DFT results

With r2SCAN, we obtain for Au substituting for Ni in γ′-Ni3Al (Pm-3m) (1 in 24) a substitution energy of 0.5 eV.

Calculations on a Zn-on-Ge substitution in NbGe₂ (P3₂12) (substitution level 1/18) with LDA (remark: doubtful: it includes the strain energy of another functional's geometry) yield a substitution energy of 0.2 eV.